## wurtzite-derived Mg2PN3, Co substituting for P, 1 of 6 replaced
DFT-PBEsol results
substitution energy: 5.2 eV

## P4N3Cl11 (space group #146), O substituting for N, 1 of 6 replaced
DFT-PBEsol results
substitution energy: -0.9 eV